Simulation summary

## Ru(cyclo[CH2CHCHCHCHCH])(cymene) adsorbed on Ru(10-15), cymene: p-cymene
rev-vdW-DF2 results
shortest bond between an Ru atom of the adsorbate and an Ru atom of the surface: 2.51 angstrom
closest C(ads)–Ru(surf) contact: 2.16 angstrom
longest C-C bond length in the adsorbate: 1.54 angstrom
length of the longest Ru-C bond within the adsorbed species: 2.53 angstrom
Ru-H bond length of the adsorbed species: 1.95 angstrom